Calculated properties

Compound & Symmetry & Functional & Enthalpy of formation [eV atom⁻¹] \\
\hline
SnGeSiC$_7$ & Cm, #8 & PET-MAD-S 1.6 (machine-learned potential) & 0.7 \\
Sr$_2$AgGa & P4/mmm, #123 & r²SCAN & -0.3 \\